Calculated properties

According to PW91, Ga2InP2As (P3m1, #156) has an average electron effective mass of 0.04 m_0.
At the r2SCAN level, Zr3Si3N8 (P-6) shows an average electron effective mass of 0.48 m_0.
At the PBE level, WMgSr2O6 (I4/m, #87) (+1% uniaxial strain along [001], other dimensions held) (remark: doubtful) shows an average electron effective mass of 1.28 m_0.
At the rVV10 level, PbScSbBr2 (P-6m2, #187) shows an average electron effective mass of 0.32 m_0.
According to PBEsol, ordered Ge0.25Si0.75O2 (P2/m, #10) has an average electron effective mass of 0.48 m_0.
According to LDA, Hf2PbSiO8 (P2, #3) has an average electron effective mass of 0.66 m_0.
According to r2SCAN, Hg3Zn2CdS3Se3 (P31m) has an average electron effective mass of 0.06 m_0.
According to PBE, In2HgSe4 (I-4, #82) (+1.5% biaxial strain in the (001) plane) has an average electron effective mass of 0.09 m_0.
At the PBEsol level, Sn2HfBa3O9 (P4/mmm, #123) shows an average electron effective mass of 0.23 m_0.
According to PBE, ScCu2AlO4 (C2/m) has an average electron effective mass of 0.69 m_0.
According to PBE, AgCsH4SO5 (Cm, #8) has an average electron effective mass of 1.05 m_0.
At the r2SCAN level, AgRbO (I4/mmm, #139) (-0.5% biaxial strain in the (001) plane) shows an average electron effective mass of 0.57 m_0.
At the PBE+D3(BJ) level, In4TeSe2S (R3m) (remark: doubtful: the gap is so narrow that the bands may be inverted) shows an average electron effective mass of 0.07 m_0.
According to r2SCAN, alpha-quartz GeO2 (P3221) has an average electron effective mass of 0.41 m_0.
According to PBE, ZnSiN2 (R-3m, #166) (+3.6% shear strain between [0001] and [11-20]) has an average electron effective mass of 0.38 m_0.
According to r2SCAN, ordered Ge0.75Si0.25 (R3m, #160) (remark: doubtful) has an average electron effective mass of 0.16 m_0.
At the r2SCAN level, InAl5Sb6 (P31m, #157) (remark: doubtful) shows an average electron effective mass of 0.31 m_0.
At the PBE level, Al6PAs3Sb2 (P3m1, #156) (+1.6% biaxial strain in the (10-10) plane, other dimensions held) (remark: doubtful: the gap is so narrow that the bands may be inverted) shows an average electron effective mass of 0.11 m_0.
According to PBE, beta-cristobalite SiO2 (Fd-3m, #227) (+2.4% uniaxial strain along [001], other dimensions held) has an average electron effective mass of 0.57 m_0. In the lab, SiO2 (amorphous) shows an electron mass of 0.5 m_e (film, tunnelling effective mass, thermally grown thin oxide, Fowler-Nordheim tunnelling).
According to r²SCAN+D3(BJ), AlB5As6 (Amm2, #38) has an average electron effective mass of 0.17 m_0.
According to LDA, BiGe2SbTe5 (P3m1, #156) (remark: doubtful: the gap is so narrow that the bands may be inverted) has an average electron effective mass of 0.05 m_0.
According to PBEsol, TaBiBa2S6 (Fm-3m, #225) has an average electron effective mass of 0.58 m_0.
At the r2SCAN level, ordered PbHf0.5Ti0.5O3 (P4/mmm, #123) (remark: doubtful) shows an average electron effective mass of 0.80 m_0.
According to PBEsol, ordered Cd0.2Zn0.8Se (R3m, #160) has an average electron effective mass of 0.08 m_0.
According to r2SCAN, SnSi2O6 (C222) (at 5 GPa) has an average electron effective mass of 0.62 m_0.
According to PBEsol, Cu2Al2Se3Te (C2) (+0.8% uniaxial strain along [100]) has an average electron effective mass of 0.11 m_0.
At the PW91 level, Sn3CdO4 (Cm, #8) shows an average electron effective mass of 0.44 m_0.
At the PBEsol level, PbHfMgSrO6 (Pmm2, #25) (on the lattice of SrMgHfTiO6) shows an average electron effective mass of 0.47 m_0.
According to mBJ, Li4AuCuSb2 (R3m) (remark: doubtful) has an average electron effective mass of 0.21 m_0.
According to PBEsol, ReO3-type AlF3 (+1% biaxial strain in the (001) plane) has an average electron effective mass of 0.55 m_0.
At the rev-vdW-DF2 level, MgPbO2 (P4mm) shows an average electron effective mass of 0.39 m_0.
At the PBE level, ordered SrZr0.5Ti0.5O3 (P4/mmm, #123) (remark: doubtful) shows an average electron effective mass of 0.70 m_0.